Simulation summary

TaSe4 (space group P4/mcc), (100) surface, ending in Se over Se and Ta / DFT (r2SCAN) / outer atoms move out from slab middle (Se) -0.06 Å